BaNiO3-type BaTiS$_3$ | MACE-MPA-0 (machine-learned potential) | enthalpy of formation: -1.65 eV/atom
Hf$_2$SnS$_2$Se$_4$ (#8) | r²SCAN+rVV10 | hole conductivity effective mass (directional harmonic mean): 0.449 mₑ
fcc Co, (1 1 0) surface plane, film 15.0 angstroms in thickness | GGA-PBE | average nearest-neighbor distance: 2.431 angstrom | vertical distance between the film's topmost and bottommost nuclei: 13.44 angstrom | smallest interatomic separation: 2.364 angstrom
LiAlO$_2$ (#92), Al-site Co, site fraction 1/8 | GGA-PBEsol | total magnetic moment per cell: 4 μB | max. atomic spin moment m$_s$: 2.645 μB
TiWAlC (#164), neutral C interstitial, pure-element reservoirs, 32-atom supercell | DFT-LDA | defect formation energy: 1.20 eV
rutile-type VF$_2$, (0 0 1) surface plane, film 6.6 angstroms in thickness | LDA+U | max. atomic spin moment m$_s$: 2.649 μB
tetragonal AgInS$_2$, (1 1 0) surface plane, film 6.3 angstroms in thickness | r2SCAN meta-GGA | average nearest-neighbor distance: 2.432 angstrom | vertical distance between the film's topmost and bottommost nuclei: 4.819 angstrom | smallest interatomic separation: 2.372 angstrom
zinc-blende FeN (F-43m), (110) surface, 22.1 Å film | MACE-MPA-0 (machine-learned potential) | surface energy σ: 0.74 J m⁻²